First-principles data

harmonic transition-state theory on rev-vdW-DF2 predicts that Pt(CH<sub>3</sub>)<sub>2</sub>(CO)(a) → Pt(CH<sub>3</sub>)(CO)(a) + CH<sub>3</sub>(a) on the platinum (111) surface (remark: this method missed its lab check on barriers) has a log10 of the rate constant of the forward reaction in s⁻¹ at 200 °C of 7.6, a log10 of the rate constant of the forward reaction in s⁻¹ at 300 °C of 8.4, a log10 of the rate constant of the forward reaction in s⁻¹ at 400 °C of 9.1 and a log₁₀(k_−1/s⁻¹), reverse step, per site with θ = 1 for each reacting adsorbate, T = 300 °C of 5.2.